Calculated properties

HSE06+D3 gives monoclinic C5H5FBrN [#11] (at 3 GPa) a computed smallest direct gap of 3.480 eV and a hole mass (harmonic mean over directions) of 1.683 m_e.
rSCAN predicts that tetragonal Ga2Hf6C [#123] has a density of states within about 0.2 eV of the Fermi level of 0.737 states/eV per atom.
PET-OMAD-S (machine-learned potential) predicts that ScAl2Ga2N5 [Imm2] has a formation energy of -1.14 eV/atom.
SevenNet-l3i5 (machine-learned potential) gives monoclinic GaNa4Cl5 [#12] (-1% equibiaxial strain in (001)) an energy relative to the unstrained cell of 0.677 meV/atom and a mean in-plane stress, positive in tension of -0.451 GPa.
LDA gives monoclinic NbZr2HfTe8 [#10] (remark: doubtful: it includes the strain energy of another functional's geometry) a formation energy of -0.74 eV/atom.
PBEsol gives tetragonal In4AgCuNi6 [#139] a volume of 14.0 Å³/atom.
r²SCAN predicts that monoclinic AgPt2Ru3 [#8] has a lattice constant a of 14.36 Å, a lattice constant b of 2.724 Å, a lattice constant c of 4.788 Å, a density of 15.06 g/cm³, a mean distance to the nearest neighbour of 2.640 Å and a β of the conventional cell of 109.4 °.
SevenNet-0 (machine-learned potential) predicts that tetragonal Ir3FeMn4 [#139] (remark: without LO-TO splitting) has a highest zone-center phonon of 263 cm-1.